formula & system & theory & remark & result \\
\hline
SnSSe/SnSe2 stack with the upper layer slid 7/12 of the long diagonal away from AbC CaB stacking, SnSSe uppermost in Se-Sn-S order from the bottom & sites lettered from the bottom, anions upper-case, strained to a shared lattice, AbC AbC at 1/3 & r²SCAN+rVV10 & not checked against measurements & stacking energy relative to AbC AbC 20.90 meV per unit cell; interlayer distance between facing atomic planes 3.296 Å; potential step (top vacuum minus bottom vacuum) -300.6 mV \\
AbC BcA-stacked parallel MgCl2-on-SnS2 heterobilayer & bottom-up stacking notation, uppercase anions, strained into a commensurate 1×1 cell & optB86b-vdW & not checked against measurements & stacking energy relative to AbC AbC 1.67 meV per unit cell; interlayer distance between facing atomic planes 3.109 Å; potential step (top vacuum minus bottom vacuum) 93.1 mV; wavenumber of the rigid-layer shear mode 18.3 cm^-1; rigid-layer compressional mode frequency 38.2 cm^-1 \\
ZnCl2 (CdI2 type) on PtS2 as a parallel bilayer in the laterally shifted AbC BcA stacking & bottom-up stacking notation, uppercase anions, strained into a commensurate 1×1 cell & r²SCAN+rVV10 & not checked against measurements & stacking energy relative to AbC AbC -2.38 meV per unit cell; interlayer distance between facing atomic planes 3.107 Å; potential step (top vacuum minus bottom vacuum) 126.3 mV; rigid-layer compressional mode frequency 33.1 cm^-1; interlayer electron transfer (bottom to top) -3.37 ×10¹² cm⁻² \\
a parallel bilayer of CdI2-type ZnI2 in AbC BcA stacking & sites lettered from the bottom, anions in capitals & optB86b-vdW & not checked against measurements; sensitive to the choice of valence shells & stacking energy relative to AbC AbC 5.68 meV per unit cell; interlayer distance between facing atomic planes 3.522 Å \\
PtSSe/PtSe2 heterobilayer (PtSSe on top, ordered Se-Pt-S from the bottom) at the midpoint between the AbC AbC and AbC BcA stackings & bottom-up stacking notation, uppercase anions, strained into a commensurate 1×1 cell & optB86b-vdW & not checked against measurements; sensitive to the choice of valence shells & stacking energy relative to AbC AbC 41.84 meV per unit cell; interlayer distance between facing atomic planes 3.095 Å \\
parallel bilayer of CdI2-type ZnBr2 on SnS2 in AbC CaB stacking & bottom-up stacking notation, uppercase anions, strained into a commensurate 1×1 cell & HSE06-D3(BJ) on r²SCAN+rVV10 geometries & not checked against measurements; sensitive to the layer spacing, which this method didn't relax & stacking energy relative to AbC AbC 83.72 meV per unit cell \\
PtSSe/ZrS2 heterobilayer (PtSSe on top, ordered Se-Pt-S from the bottom) at the midpoint between the AbC AbC and AbC BcA stackings & bottom-up stacking notation, uppercase anions, strained into a commensurate 1×1 cell & HSE06-D3(BJ) on r²SCAN+rVV10 geometries & not checked against measurements; sensitive to the layer spacing, which this method didn't relax & stacking energy relative to AbC AbC 44.23 meV per unit cell \\
SnSSe/HfSe2 stack with the upper layer slid 1/6 of the long diagonal away from AbC CaB stacking, SnSSe uppermost in S-Sn-Se order from the bottom & sites lettered from the bottom, anions upper-case, strained to a shared lattice, AbC AbC at 1/3 & r²SCAN+rVV10 & not checked against measurements & stacking energy relative to AbC AbC 54.53 meV per unit cell; interlayer distance between facing atomic planes 3.455 Å; potential step (top vacuum minus bottom vacuum) 331.8 mV \\
parallel bilayer of MgBr2 midway between AbC AbC and AbC BcA stacking & site order: bottom to top, uppercase = anion & optB86b-vdW & not checked against measurements; sensitive to the choice of valence shells & stacking energy relative to AbC AbC 12.35 meV per unit cell; interlayer distance between facing atomic planes 3.362 Å \\
bilayer of ZrSSe (Se-Zr-S from the bottom) on ZrS2 in AbC CaB stacking & bottom-up stacking notation, uppercase anions, strained into a commensurate 1×1 cell & LDA & not checked against measurements & stacking energy relative to AbC AbC 82.33 meV per unit cell; interlayer distance between facing atomic planes 3.390 Å; potential step (top vacuum minus bottom vacuum) 120.2 mV \\
HfSSe/SnS2 stack with the upper layer slid 5/12 of the long diagonal away from AbC CaB stacking, HfSSe uppermost in Se-Hf-S order from the bottom & sites lettered from the bottom, anions upper-case, strained to a shared lattice, AbC AbC at 1/3 & r²SCAN+rVV10 & not checked against measurements & stacking energy relative to AbC AbC 10.50 meV per unit cell; interlayer distance between facing atomic planes 3.157 Å; potential step (top vacuum minus bottom vacuum) 51.9 mV \\
HfSSe/HfSe2 heterobilayer (HfSSe on top, ordered Se-Hf-S from the bottom) at the midpoint between the AbC AbC and AbC BcA stackings & bottom-up stacking notation, uppercase anions, strained into a commensurate 1×1 cell & rev-vdW-DF2 & not checked against measurements; sensitive to the choice of valence shells & stacking energy relative to AbC AbC 30.77 meV per unit cell; interlayer distance between facing atomic planes 3.199 Å \\
bilayer of BiTeI (Te-Bi-I from the bottom) with its upper layer shifted 5/6 of the cell's long diagonal from AbC CaB stacking & sites lettered from the bottom, anions upper-case, AbC AbC at 1/3 & r²SCAN+rVV10 & not checked against measurements & stacking energy relative to AbC AbC 59.69 meV per unit cell; interlayer distance between facing atomic planes 3.780 Å; potential step (top vacuum minus bottom vacuum) -759.7 mV \\
parallel bilayer of CdI2-type CaBr2 midway between AbC AbC and AbC BcA stacking & site order: bottom to top, uppercase = anion & HSE06-D3(BJ) on r²SCAN+rVV10 geometries & not checked against measurements; sensitive to the layer spacing, which this method didn't relax & stacking energy relative to AbC AbC 20.72 meV per unit cell \\
parallel bilayer of MgBr2 on ZrSe2 midway between AbC AbC and AbC BcA stacking & bottom-up stacking notation, uppercase anions, strained into a commensurate 1×1 cell & LDA & not checked against measurements & stacking energy relative to AbC AbC 19.84 meV per unit cell; interlayer distance between facing atomic planes 3.177 Å; potential step (top vacuum minus bottom vacuum) 145.8 mV \\